1. alpha-Al2O3 (space group R-3c), V_Al–Ca_Al, minimum-energy configuration at every charge state: r²SCAN (remark: not checked against measurements) triple acceptor level (2-/3-) above E_v 1.33 eV, d(E_T − E_V)/dp, -2/-3 level 11 meV/GPa, pressure coefficient of E_C − ε(-2/-3) 38 meV/GPa
2. 2H-MoTe2, point defect Sn_Mo: r²SCAN+rVV10 with HSE06 band edges donor level (1+/0) above E_v 0.31 eV, donor level (1+/0) below E_c 0.88 eV, acceptor level (0/1-) above E_v 0.58 eV, acceptor level (0/1-) below E_c 0.61 eV
3. Al7BN8 (space group Cm), point defect Pt_B, ordered alloy: HSE06 (remark: spin-orbit coupling matters here, and is left out; less sure for a partly filled d or f shell; the host's gap may be too narrow) double donor level (2+/1+) above E_v 0.33 eV, double donor level (2+/1+) below E_c 4.72 eV, donor level (1+/0) above E_v 1.33 eV, donor level (1+/0) below E_c 3.71 eV, acceptor level (0/1-) above E_v 2.22 eV, acceptor level (0/1-) below E_c 2.83 eV
4. monoclinic ZrO2, point defect Ba_Zr, net spin moment: 0 μB for charge 0, 1 μB for charge -1: DD-r²SCAN (remark: one charge is never the lowest (negative U)) acceptor level (0/1-) above E_v 1.98 eV, acceptor level (0/1-) below E_c 4.03 eV